CAM-B3LYP run on ordered NaSbSe1.5S0.5 [Pm, #6] (remark: doubtful: it includes the strain energy of another functional's geometry) finished: ΔH_mix relative to NaSbSe2 (R-3m) and NaSbS2 (R-3m) = -7.403 meV per atom